Calculated properties

We ran r2SCAN meta-GGA on a (100)-oriented AgCuZnSnTe4 surface [No. 82] and found that its surface energy per unit area is 0.48 J m-2.
We ran r2SCAN meta-GGA on a (110)-oriented ZrCrSi surface [No. 62] and found that its surface energy per unit area is 2.17 J m-2.
When the (01-11) surface of Y7ScCr8Te8O48 [P-1] is calculated with r²SCAN+U (remark: may be polar), the surface energy per unit area is 1.33 J m-2.
When a (001)-oriented Rh3Pd surface [No. 123] is calculated with r2SCAN meta-GGA, the surface energy per unit area is 2.04 J m-2.
When a (210)-oriented NiPdTe surface [No. 62] (spin polarization neglected) is calculated with r2SCAN meta-GGA, the surface energy per unit area is 0.60 J m-2.
We ran r2SCAN meta-GGA on the (121) surface of BeCdSn2P4 [I-4] and found that its surface energy per unit area is 0.78 J m-2.
When the (001) surface of CeCuGe2 [Cmcm] is calculated with r2SCAN meta-GGA, the surface energy per unit area is 0.97 J m-2.
We ran RPBE on the (001) surface of Pd5Sn [Cmme] and found that its surface energy per unit area is 1.08 J m-2.
We ran r2SCAN meta-GGA on the (001) surface of Rb2CaF4 [I4/mmm] and found that its surface energy per unit area is 0.23 J m-2.
We ran r2SCAN meta-GGA on a (011)-oriented Sr2GaN surface [No. 63] and found that its surface energy per unit area is 0.49 J m-2.
When a (010)-oriented AsTeS2 surface [No. 1] is calculated with r²SCAN+rVV10, the surface energy per unit area is 0.14 J m-2.
When a (0001)-oriented CoCu surface [No. 166] is calculated with r2SCAN meta-GGA, the surface energy per unit area is 2.00 J m-2.
When a (012)-oriented Sc2NiSi surface [No. 11] (spin polarization neglected) is calculated with r²SCAN+rVV10, the surface energy per unit area is 1.56 J m-2.
When a (041)-oriented CsNdCdTe3 surface [No. 63] is calculated with r²SCAN+rVV10, the surface energy per unit area is 0.38 J m-2.
When a (11-1)-oriented Mn3Ge5Br16 surface [No. 12] is calculated with r2SCAN meta-GGA, the surface energy per unit area is 0.07 J m-2.
We ran r²SCAN+rVV10 on a (22-1)-oriented P surface [No. 12] and found that its surface energy per unit area is 0.15 J m-2.
We ran r²SCAN+rVV10 on a (21-30)-oriented Sc2GeN surface [No. 194] and found that its surface energy per unit area is 1.73 J m-2.
When a (100)-oriented Bi3InTa4O16 surface [No. 3] is calculated with r2SCAN meta-GGA, the surface energy per unit area is 0.76 J m-2.
We ran r2SCAN meta-GGA on a (0001)-oriented SrZrTeO6 surface [No. 149] (remark: may be polar) and found that its surface energy per unit area is 1.89 J m-2.
When a (110)-oriented Nb11W5 surface [No. 221] is calculated with r2SCAN meta-GGA, the surface energy per unit area is 2.60 J m-2.
We ran r2SCAN meta-GGA on the (20-3) surface of PbMg15Te8S8 [C2] and found that its surface energy per unit area is 0.45 J m-2.
When the (001) surface of Ag2PbHgSe3S [Cm] is calculated with r²SCAN+rVV10, the surface energy per unit area is 0.35 J m-2.
We ran r2SCAN meta-GGA on a (10-11)-oriented Ca7GeRu16O48 surface [No. 157] and found that its surface energy per unit area is 0.90 J m-2.
When a (110)-oriented Sr16Ge15TaO48 surface [No. 225] is calculated with r2SCAN meta-GGA, the surface energy per unit area is 1.43 J m-2.